Calculated properties

crystal	space group	case	method	result
SrNbVO6	P3	(11-20) surface, ending in O over O and O	r²SCAN	surface energy γ̄ (mean of top and bottom surfaces) 0.76 J/m^2; position of filled surface states above the valence band edge 0.32 eV; surface LUMO depth below the bulk conduction band minimum 0.34 eV; mean direction-averaged surface stress (tensile positive) 0.6 N/m
(110)-oriented B₂Ir₅Sc₂V surface	P4/mbm	top layer 2 V, then ScIr₂ and, on the other side, top layer ScIr₂, then B	r²SCAN	surface energy γ̄ (mean of top and bottom surfaces) 2.64 J/m^2; mean direction-averaged surface stress (tensile positive) 4.8 N/m
(100)-oriented GePtY surface	Pnma	top layer 2 Y, then Ge and, on the other side, top layer Ge, then Pt	r²SCAN	surface energy γ̄ (mean of top and bottom surfaces) 1.60 J/m^2; mean direction-averaged surface stress (tensile positive) 1.2 N/m
(11-20)-oriented FeZn₂Zr₆ surface	P-62m	top layer 2 Zr, then FeZn₂ and, on the other side, top layer Zr, then 2 Zr	r²SCAN	surface energy γ̄ (mean of top and bottom surfaces) 1.57 J/m^2; mean direction-averaged surface stress (tensile positive) 0.9 N/m
(001)-oriented CaCu₂Ge₂ surface	I4/mmm	top layer Ca, then Ge and, on the other side, top layer Ge, then 2 Cu	r²SCAN	surface energy γ̄ (mean of top and bottom surfaces) 1.23 J/m^2; mean direction-averaged surface stress (tensile positive) -0.5 N/m
(100)-oriented Ge₈Pd₂₁ surface	I4₁/a	top layer Pd₀.₅Ge (out of PdGe), then 2 Pd and, on the other side, top layer 0.5 Pd (out of PdGe), then Ge	r²SCAN	surface energy γ̄ (mean of top and bottom surfaces) 1.45 J/m^2; mean direction-averaged surface stress (tensile positive) 1.5 N/m
(010)-oriented As₄BiSn₃ surface	Cmmm	top layer Sn₂As₂, then SnBiAs₂ and, on the other side, top layer SnBiAs₂, then Sn₂As₂	r2SCAN+rVV10	surface energy γ̄ (mean of top and bottom surfaces) 0.55 J/m^2; mean direction-averaged surface stress (tensile positive) 1.0 N/m
(100)-oriented CdNi₄Tm surface	F-43m	top layer Cd, then 2 Ni and, on the other side, top layer 2 Ni, then Tm	r²SCAN	surface energy γ̄ (mean of top and bottom surfaces) 2.05 J/m^2; mean direction-averaged surface stress (tensile positive) 1.6 N/m
(101)-oriented Si₃Sr₅ surface	I4/mcm	top layer Sr, then Sr and Si and, on the other side, top layer Sr, then Si, Sr, Si, Sr and Si	r²SCAN	surface energy γ̄ (mean of top and bottom surfaces) 0.75 J/m^2; mean direction-averaged surface stress (tensile positive) 0.5 N/m
Ti2GeC MAX phase	P63/mmc	(0001) surface, ending in Ti over C and, on the other side, ending in Ge over Ti	r²SCAN	surface energy γ̄ (mean of top and bottom surfaces) 2.63 J/m^2; mean direction-averaged surface stress (tensile positive) 2.0 N/m
(001)-oriented Al₂O₄Sr surface	C2	top layer Al, then O and, on the other side, top layer Sr, then O	r²SCAN	surface energy γ̄ (mean of top and bottom surfaces) 1.32 J/m^2; position of filled surface states above the valence band edge 1.25 eV; mean direction-averaged surface stress (tensile positive) -0.3 N/m
(100)-oriented MgSc₂Ti surface	P4/mmm	top layer Mg (out of MgTi), then 2 Sc and, on the other side, top layer Ti (out of MgTi), then 2 Sc	r²SCAN	surface energy γ̄ (mean of top and bottom surfaces) 1.45 J/m^2; mean direction-averaged surface stress (tensile positive) 1.1 N/m
(0001)-oriented Ag₂Al₇CaSr₂ surface	R-3m	top layer Al, then Sr and, on the other side, top layer Sr, then 3 Al	r²SCAN	surface energy γ̄ (mean of top and bottom surfaces) 0.82 J/m^2; mean direction-averaged surface stress (tensile positive) 1.8 N/m
(101)-oriented BaCdSb₂ surface	I4/mmm	top layer Sb, then Sb and Cd and, on the other side, top layer Sb, then Cd	r2SCAN+rVV10	surface energy γ̄ (mean of top and bottom surfaces) 0.66 J/m^2; mean direction-averaged surface stress (tensile positive) 0.2 N/m
(111)-oriented AgNi₄Zr surface	F-43m	top layer Ag, then Ni and, on the other side, top layer 3 Ni, then Zr	r²SCAN	surface energy γ̄ (mean of top and bottom surfaces) 2.22 J/m^2; mean direction-averaged surface stress (tensile positive) 1.9 N/m
(001)-oriented Al₃Ga₂O₈ surface	C2/m	top layer Al, then Ga and, on the other side, top layer Ga, then 4 O	r²SCAN	surface energy γ̄ (mean of top and bottom surfaces) 1.22 J/m^2; mean direction-averaged surface stress (tensile positive) -2.4 N/m
(152)-oriented ordered Ga₀.₂Al₀.₈P surface	Imm2	top layer GaAl₄P₅, then GaAl₄P₅	r²SCAN	surface energy γ̄ (mean of top and bottom surfaces) 1.02 J/m^2; surface LUMO depth below the bulk conduction band minimum 0.43 eV; mean direction-averaged surface stress (tensile positive) 0.6 N/m
(111)-oriented Be₁₃Tm surface	Fm-3c	top layer half a plane of Be, then Be and, on the other side, top layer half a plane of Be, then 3 Be and Tm	r²SCAN	surface energy γ̄ (mean of top and bottom surfaces) 2.61 J/m^2; mean direction-averaged surface stress (tensile positive) 1.4 N/m
(0001)-oriented Pt₅Sr surface	P6/mmm	top layer SrPt₂, then 3 Pt and, on the other side, top layer 3 Pt, then SrPt₂	r²SCAN	surface energy γ̄ (mean of top and bottom surfaces) 1.90 J/m^2; mean direction-averaged surface stress (tensile positive) 1.8 N/m
(001)-oriented CuLa₂RhZn₄ surface	Amm2	top layer La, then 2 Zn and Rh and, on the other side, top layer La, then 2 Zn and Cu	r²SCAN	surface energy γ̄ (mean of top and bottom surfaces) 1.06 J/m^2; mean direction-averaged surface stress (tensile positive) 1.4 N/m
TiRuGe	Ima2	(110) surface, ending in Ti over Ru and, on the other side, ending in RuGe over Ge	r²SCAN	surface energy γ̄ (mean of top and bottom surfaces) 2.15 J/m^2; mean direction-averaged surface stress (tensile positive) 1.3 N/m
(10-11)-oriented C14 Laves phase Fe₂Nb surface	P6₃/mmc	top layer half a plane of Nb, then 2 Fe and, on the other side, top layer half a plane of Nb, then Nb and Fe	r²SCAN	surface energy γ̄ (mean of top and bottom surfaces) 2.75 J/m^2; mean direction-averaged surface stress (tensile positive) 1.6 N/m
(001)-oriented Ti3P-type GeLa₃ surface	-	top layer La, then Ge (out of LaGe) and 2 La and, on the other side, top layer La (out of LaGe), then Ge	r²SCAN	surface energy γ̄ (mean of top and bottom surfaces) 0.82 J/m^2; mean direction-averaged surface stress (tensile positive) 0.7 N/m
(010)-oriented Sr₂Te₄Zr surface	Pbam	top layer Sr, then Te and, on the other side, top layer Te, then Zr	r2SCAN+rVV10	surface energy γ̄ (mean of top and bottom surfaces) 0.49 J/m^2; mean direction-averaged surface stress (tensile positive) 0.3 N/m